| formula | case | method | remark | result |
|---|---|---|---|---|
| amorphous SiO₂ with 4.1×10¹⁴ OH/cm² | reaction [C6H5O]* + Ru(EtCp)2 → EtCp* + [C6H5O]Ru(EtCp) (Ru(EtCp)2 = bis(ethylcyclopentadienyl)ruthenium) at a full inhibitor layer of phenol (bound by phenol + OH* → C6H5O* + H2O; 4.1 per nm²), less one molecule per cell,, 1.45 nm² supercell, gas pressure 10 Pa | transition-state theory on HSE06-D3(BJ)//r²SCAN+rVV10 | not checked against measurements; from a constrained structure, not a true saddle; one patch of a glass that a learned potential made; the final products' energy is unknown; the slab has a lower form; with estimated vibrations | log10 of the net rate per site in s⁻¹, ignoring competing reactions (150 °C) -52.8; log10 of the net rate per site in s⁻¹, ignoring competing reactions (250 °C) -43.4; log10 of the net rate per site in s⁻¹, ignoring competing reactions (350 °C) -36.9 |
| amorphous HfO₂ with 6.7×10¹⁴ OH/cm² | reaction [CHO2]* + Hf(NMe2)4 → NMe2* + [CHO2]Hf(NMe2)3* (Hf(NMe2)4 = tetrakis(dimethylamido)hafnium) at a full inhibitor layer of HCOOH (bound by HCOOH + OH* → CHO2* + H2O; 6.7 per nm²), less one molecule per cell,, 1.19 nm² supercell, gas pressure 10 Pa | transition-state theory on rev-vdW-DF2//r²SCAN+rVV10 | not checked against measurements; from a constrained structure, not a true saddle; one patch of a glass that a learned potential made; the product can fall back, so it assumes a further step that takes 1 s; with estimated vibrations | log10 of the net rate per site in s⁻¹, ignoring competing reactions (250 °C) -8.1; log10 of the net rate per site in s⁻¹, ignoring competing reactions (350 °C) -10.2 |
| clean TiN(100) | reaction MoO2Cl2 → MoO2Cl2* (between the inhibitors) at a full inhibitor layer of p-toluidine (bound by toluidine → C7H8N* + ½ H2; 5.6 per nm²), less one molecule per cell,, 1.78 nm² supercell, gas pressure 10 Pa | transition-state theory on optB88-vdW//r²SCAN+rVV10 | not checked against measurements; from a constrained structure, not a true saddle; the top may be a constrained point on the way into the layer; with estimated vibrations | log10 of the net rate per site in s⁻¹, ignoring competing reactions (250 °C) -11.3; log10 of the net rate per site in s⁻¹, ignoring competing reactions (400 °C) -9.2; log10 of the net rate per site in s⁻¹, ignoring competing reactions (550 °C) -7.8 |
| clean Ru(0001) | reaction Al(iBu)3 → C12H26Al* + H* (by C-H scission; Al(iBu)3 = triisobutylaluminium) at a full inhibitor layer of aniline (bound by aniline → C6H6N* + ½ H2; 1.9 per nm²), 1.57 nm² supercell, gas pressure 10 Pa | transition-state theory on optB88-vdW//r²SCAN+rVV10 | not checked against measurements; assumes that the H is carried off; with estimated vibrations | log10 of the net rate per site in s⁻¹, ignoring competing reactions (150 °C) -3.2; log10 of the net rate per site in s⁻¹, ignoring competing reactions (250 °C) -0.1; log10 of the net rate per site in s⁻¹, ignoring competing reactions (350 °C) 2.0 |
| clean W(110) | reaction Mo(MeCp)(CO)2(NO) → O* + C8H7MoNO2* (Mo(MeCp)(CO)2(NO) = dicarbonyl(methylcyclopentadienyl)(nitrosyl)molybdenum) at a full inhibitor layer of butanethiol (bound by BuSH → C4H9S* + ½ H2; 6.1 per nm²), 1.48 nm² supercell, gas pressure 10 Pa | transition-state theory on rev-vdW-DF2//r²SCAN+rVV10 | not checked against measurements; a structure isn't fully relaxed; from a constrained structure, not a true saddle; the final products' energy is unknown; the inhibitors move aside, over an unknown barrier; with estimated vibrations | log10 of the net rate per site in s⁻¹, ignoring competing reactions (150 °C) -63.1; log10 of the net rate per site in s⁻¹, ignoring competing reactions (250 °C) -52.1; log10 of the net rate per site in s⁻¹, ignoring competing reactions (350 °C) -44.5 |
| bare Cu(110) | reaction MoO2Cl2 → MoO2Cl* + Cl* at a full inhibitor layer of (dimethylamino)trimethylsilane (bound by SiMe3(NMe2) → SiC5H14N* + ½ H2; 1.9 per nm²), 1.08 nm² cell, gas at 10 Pa | transition-state theory on r²SCAN+rVV10 | not checked against measurements; from a constrained structure, not a true saddle; the product can fall back, so it assumes a further step that takes 1 s; the top may be a constrained point on the way into the layer; with estimated vibrations | log10 of the net rate per site in s⁻¹, ignoring competing reactions (250 °C) 2.6; log10 of the net rate per site in s⁻¹, ignoring competing reactions (400 °C) 1.9; log10 of the net rate per site in s⁻¹, ignoring competing reactions (550 °C) -0.7 |